When InN (wurtzite, P63mc) at ambient pressure is measured, the band gap is 0.69 eV (298 K). When rock-salt InN in Fm-3m (at 3 GPa) is calculated with TPSS, the calculated band-gap energy is 0.0 eV.
When Pb₂HfSnO₆ (lead hafnium tin oxide) in Pmm2 is calculated with PBEsol, the calculated band-gap energy is 2.7 eV.